DFT results

| Crystal | Symmetry | Theory | Result |
|---|---|---|---|
| Y₃Al₅C₆ | P3m1, no. 156 | r²SCAN+D3 | calculated band gap 0.06 eV |
| chalcopyrite BeSiN2 | I-42d | HSE06 | magnetic moment 0.00 Bohr magnetons per atom |
| In(OH)F₂ | Cc, no. 9 | r²SCAN+rVV10 | magnetic moment 0.00 Bohr magnetons per atom |
| Ni2In-type MnCoSi | P6₃/mmc, no. 194 | r2SCAN | E_f -0.37 eV/atom |
| AgFeCl₃ | C222₁, no. 20 | r²SCAN+rVV10 | D_calc 4.42 g/cm³; E_compound − E_competing phases 59 meV per atom; cohesive energy per atom 3.30 eV/atom |
| sulfur | R-3, no. 148 | rev-vdW-DF2 | magnetic moment 0.00 Bohr magnetons per atom |
| Sr₂CrMoO₆ | I4/mmm, no. 139 | r2SCAN | magnetic moment 0.20 Bohr magnetons per atom |
| KNb(BO₃)₂ | R-3m, no. 166 | r2SCAN | calculated band gap 2.70 eV |
| TlScZrS₆ | C2/m, no. 12 | r²SCAN+rVV10 | E_compound − E_competing phases 30 meV per atom |
| EuAu₂Si₂ | I4/mmm, no. 139 | PBE | maximum atomic magnetic moment μ_max 6.70 μ_B; μ0M 0.00 T; magnitude of the spin polarisation of the Fermi-level density of states 0.0 %; min(E_non-FM) − EFM -6 meV per magnetic atom |
| Ti3Ru | Pm-3n | PBE | magnetic moment 0.00 Bohr magnetons per atom |
| Ni₉O₁₀ | C2/m, no. 12 | r²SCAN+U | calculated direct band gap 0.30 eV |